Simulation summary

Task: estimate the DFT-r2SCAN result for NiCr2Se4 (C2/m).
Answer: gap slope with pressure -31.9 meV/GPa, theoretical gap slope with log volume 2.19 eV, theoretical least direct gap slope with log volume 1.75 eV, log moment slope with log volume 0.46 and hydrostatic bulk modulus 68.6 GPa

Task: estimate the r2SCAN+U result for MgNi4O8 (R-3m).
Answer: gap slope with pressure -11.9 meV/GPa, theoretical gap slope with log volume 1.26 eV, theoretical least direct gap slope with log volume 1.28 eV, log moment slope with log volume -0.10 and hydrostatic bulk modulus 106 GPa

Q: What does DFT-r2SCAN give for BiCd4O(BO3)3 (Cm)?
A: The gap slope with pressure is 19.5 meV/GPa, the theoretical gap slope with log volume is -2.29 eV, the theoretical least direct gap slope with log volume is -3.35 eV and the hydrostatic bulk modulus is 117 GPa.

Q: What does DFT-r2SCAN give for aluminum monoxycarbide (Pna21)?
A: The gap slope with pressure is 39.3 meV/GPa, the theoretical gap slope with log volume is -6.48 eV, the theoretical least direct gap slope with log volume is -7.24 eV and the hydrostatic bulk modulus is 165 GPa.

Q: What does r2SCAN+rVV10 give for C12H8Hg2I4N6 (P-1)?
A: The gap slope with pressure is -70.0 meV/GPa, the theoretical gap slope with log volume is 0.79 eV, the theoretical least direct gap slope with log volume is 0.86 eV and the hydrostatic bulk modulus is 11.2 GPa.

Task: estimate the DFT-r2SCAN result for La2Si3O9 (C2/m).
Answer: gap slope with pressure 26.5 meV/GPa, theoretical gap slope with log volume -4.31 eV, theoretical least direct gap slope with log volume -4.31 eV and hydrostatic bulk modulus 163 GPa

Task: estimate the r2SCAN+rVV10 result for C9H4MnN2O4 (P21/c).
Answer: gap slope with pressure -66.2 meV/GPa, theoretical gap slope with log volume 1.60 eV, theoretical least direct gap slope with log volume 1.58 eV, log moment slope with log volume 0.02 and hydrostatic bulk modulus 24.1 GPa

Task: estimate the DFT-r2SCAN result for Rb2LiLa(BO3)2 (P21/c).
Answer: gap slope with pressure 83.9 meV/GPa, theoretical gap slope with log volume -4.78 eV, theoretical least direct gap slope with log volume -4.78 eV and hydrostatic bulk modulus 57.0 GPa

Task: estimate the r2SCAN+U result for wurtzite CoO (P63mc).
Answer: gap slope with pressure 0.8 meV/GPa, theoretical gap slope with log volume -0.12 eV, theoretical least direct gap slope with log volume -0.12 eV, log moment slope with log volume 0.18 and hydrostatic bulk modulus 144 GPa
Measurements on CoO (NaCl type, Fm-3m) find a bulk modulus of 185 GPa.

Q: What does r2SCAN+rVV10 give for SrSb2F12 (C2)?
A: The gap slope with pressure is -64.8 meV/GPa, the theoretical gap slope with log volume is 1.05 eV, the theoretical least direct gap slope with log volume is 0.90 eV and the hydrostatic bulk modulus is 16.3 GPa.

Task: estimate the DFT-r2SCAN result for SrGaF5 (C2/c).
Answer: gap slope with pressure 73.3 meV/GPa, theoretical gap slope with log volume -5.04 eV, theoretical least direct gap slope with log volume -5.04 eV and hydrostatic bulk modulus 68.8 GPa

Q: What does r2SCAN+rVV10 give for BaSn2Te3 (C2/c)?
A: The gap slope with pressure is -139 meV/GPa, the theoretical gap slope with log volume is 4.10 eV, the theoretical least direct gap slope with log volume is 3.90 eV and the hydrostatic bulk modulus is 29.5 GPa.

Task: estimate the r2SCAN+rVV10 result for SrV2F12 (P-4m2).
Answer: gap slope with pressure -7.3 meV/GPa, theoretical gap slope with log volume 0.14 eV, theoretical least direct gap slope with log volume 0.12 eV and hydrostatic bulk modulus 19.9 GPa

Q: What does DFT-r2SCAN give for KHS2O7 (P21/c)?
A: The gap slope with pressure is 126 meV/GPa, the theoretical gap slope with log volume is -2.08 eV, the theoretical least direct gap slope with log volume is -2.18 eV and the hydrostatic bulk modulus is 16.6 GPa.

Task: estimate the DFT-r2SCAN result for BaMgTe2O7 (Ama2).
Answer: gap slope with pressure 51.5 meV/GPa, theoretical gap slope with log volume -3.93 eV, theoretical least direct gap slope with log volume -3.96 eV and hydrostatic bulk modulus 76.3 GPa

Task: estimate the r2SCAN+U result for MnFe2F8 (I-42m).
Answer: gap slope with pressure -62.7 meV/GPa, theoretical gap slope with log volume 6.48 eV, theoretical least direct gap slope with log volume 6.45 eV, log moment slope with log volume 0.09 and hydrostatic bulk modulus 103 GPa